First-principles data

compound	space group	case	method	remark	result	measured
rhombohedral ScBiO3	R3c, no. 161	-	mBJ	doubtful	hole effective mass mh* harmonically averaged over directions 3.958 m0	-
monoclinic ordered Sn0.5Si0.5O2	P2_1, no. 4	-	DFT-PBEsol	doubtful	hole effective mass mh* harmonically averaged over directions 5.378 m0	-
La2Si2O7	P21/m	-	DFT (r2SCAN)	-	hole effective mass mh* harmonically averaged over directions 1.875 m0	-
orthorhombic Ge2N2O	Cmc2_1, no. 36	-	LDA+SOC	-	hole effective mass mh* harmonically averaged over directions 1.476 m0	-
trigonal MgZn5O6	P3m1, no. 156	at the lattice parameters of CdZn5O6	DFT (LDA)	-	hole effective mass mh* harmonically averaged over directions 0.547 m0	-
witherite (BaCO3)	Pnma, no. 62	-	DFT-PBEsol	doubtful	hole effective mass mh* harmonically averaged over directions 3.215 m0	-
6H-SiC	P6_3mc, no. 186	-	DFT (r2SCAN)	-	hole effective mass mh* harmonically averaged over directions 0.571 m0	hole mass 1 m_e (6H)
hexagonal BaTiO3	P6_3/mmc, no. 194	+2% uniaxial strain parallel to [0001]	DFT-PBE	-	hole effective mass mh* harmonically averaged over directions 5.058 m0; energy relative to the unstrained structure 4.200 meV atom⁻¹; σ (uniaxial, tension positive) 4.955 GPa	-
rhombohedral ZrNI	R-3m, no. 166	(0001) plane strained biaxially by -1.5%, remaining dimensions unchanged	r²SCAN+rVV10	-	hole effective mass mh* harmonically averaged over directions 0.571 m0; energy relative to the unstrained structure 7.278 meV atom⁻¹; avg. in-plane stress (+ = tension) -3.706 GPa	-
tetragonal BiOBr	-	-0.75% uniaxial strain parallel to [100]	r²SCAN+D3(BJ)	doubtful	hole effective mass mh* harmonically averaged over directions 1.000 m0	-
orthorhombic SnZrSi2O8	Amm2, no. 38	P = 1.5 GPa	DFT-PBEsol	-	hole effective mass mh* harmonically averaged over directions 1.935 m0	-
orthorhombic Li2GeO3	Cmc2_1, no. 36	-	DFT (LDA)	doubtful	hole effective mass mh* harmonically averaged over directions 2.776 m0	-
monoclinic ScCu2GaO4	C2/m, no. 12	-	DFT-PBEsol	doubtful	hole effective mass mh* harmonically averaged over directions 4.243 m0	-
ordered AlTe0.25Se0.5S0.25	-	ultrathin sheet	DFT-PBEsol	-	hole effective mass mh* harmonically averaged over directions 0.233 m0	-
rhombohedral Li2NbAsO6	R3, no. 146	-	DFT (LDA)	doubtful	hole effective mass mh* harmonically averaged over directions 2.455 m0	-
tetragonal Pb2ZrSnO6	I4mm, no. 107	-	DFT-PBEsol	-	hole effective mass mh* harmonically averaged over directions 0.656 m0	-